Simulation summary

[r2SCAN] PtSi3P2 in P1, (014) surface, ending in PtSi2.5P1.5 (out of PtSi3P2) over PtSi3P2 and, on the other side, ending in Si0.5P0.5 (out of PtSi3P2) over PtSi3P2: average surface energy of the two slab faces = 1.64 J/m², average tensile surface stress (τ11 + τ22)/2 = 1.1 N/m
[r2SCAN] La5Pt2O12 in C2/m, (0 0 1) facet, top layer La, then 2 O and, on the other side, top layer LaO2, then 2 O: average surface energy of the two slab faces = 0.98 J/m², average tensile surface stress (τ11 + τ22)/2 = 0.3 N/m
[r2SCAN] Ca6TaO8 in Fm-3m, (1 0 0) facet, top layer Ca2TaO4, then O and, on the other side, top layer O, then Ca4O2: average surface energy of the two slab faces = 0.66 J/m², average tensile surface stress (τ11 + τ22)/2 = 1.8 N/m
[r2SCAN] SrIrGe3 in I4mm, (101) surface, ending in Sr over Ge and Ir and, on the other side, ending in Ge over Ge and Ir: average surface energy of the two slab faces = 1.03 J/m², average tensile surface stress (τ11 + τ22)/2 = 1.3 N/m
[r²SCAN+rVV10] BaSrTeSe in R3m, (10-11) surface, ending in half a plane of Te over Ba and, on the other side, ending in half a plane of Te over Sr: average surface energy of the two slab faces = 0.73 J/m², occupied surface-state energy relative to the VBM = 0.37 eV, average tensile surface stress (τ11 + τ22)/2 = 0.2 N/m
[r2SCAN] C40 vanadium disilicide, (10-11) facet, top layer Si, then VSi and, on the other side, top layer 2 Si, then Si: average surface energy of the two slab faces = 2.30 J/m², average tensile surface stress (τ11 + τ22)/2 = 1.9 N/m
[r²SCAN+rVV10] CdIn4Sb4Se in R3m, (0001) facet, top layer In, then Sb and Cd and, on the other side, top layer Sb, then In, Sb, In, Sb, In and Se: average surface energy of the two slab faces = 0.96 J/m², average tensile surface stress (τ11 + τ22)/2 = 0.3 N/m
[r2SCAN] ZrRhSn in P-62m, (11-21) surface, ending in 2 Rh over 2 Zr and, on the other side, ending in Rh over Sn: average surface energy of the two slab faces = 1.34 J/m², average tensile surface stress (τ11 + τ22)/2 = 1.8 N/m
[r2SCAN] ScNiCuSi2 in I-4m2, (1 0 1) facet, top layer Sc, then Ni and, on the other side, top layer Cu, then Si: average surface energy of the two slab faces = 1.85 J/m², average tensile surface stress (τ11 + τ22)/2 = 0.3 N/m
[r2SCAN] Y2Rh2In3 in C2/m, (0 0 1) facet, top layer a half-occupied layer of In, then In and, on the other side, top layer a half-occupied layer of In, then Y: average surface energy of the two slab faces = 1.21 J/m², average tensile surface stress (τ11 + τ22)/2 = 1.2 N/m
[r2SCAN] BaRe2O8·H2O in P-1, (001) surface, ending in O over O, O and Re and, on the other side, ending in 2 H over 2 O: average surface energy of the two slab faces = 0.22 J/m², average tensile surface stress (τ11 + τ22)/2 = 0.0 N/m
[r²SCAN+rVV10] Sb17S27 in P1, (0 0 1) facet, top layer 2.5 S (out of 3 S), then 3 Sb and, on the other side, top layer 0.5 S (out of 3 S), then Sb: average surface energy of the two slab faces = 0.29 J/m², average tensile surface stress (τ11 + τ22)/2 = 0.1 N/m
[r2SCAN] AlCrTaO6 in P42nm, (1 0 1) facet, top layer O, then Cr and, on the other side, top layer O, then Al: average surface energy of the two slab faces = 1.15 J/m², average tensile surface stress (τ11 + τ22)/2 = -1.8 N/m
[r2SCAN] Sc2MgPd4Al in P4/mmm, (0 0 1) facet, top layer 2 Pd, then ScAl and, on the other side, top layer ScMg, then 2 Pd: average surface energy of the two slab faces = 1.66 J/m², average tensile surface stress (τ11 + τ22)/2 = 1.7 N/m
[r2SCAN] Sc5IrIn4 in P4/mmm, (0 0 1) facet, top layer Sc, then Ir and, on the other side, top layer In, then Sc, In, Sc, In and Sc: average surface energy of the two slab faces = 1.37 J/m², average tensile surface stress (τ11 + τ22)/2 = -0.3 N/m
[r2SCAN] L21 YAu2In, (1 0 0) facet, top layer YIn, then 2 Au and, on the other side, top layer 2 Au, then YIn: average surface energy of the two slab faces = 1.21 J/m², average tensile surface stress (τ11 + τ22)/2 = 1.4 N/m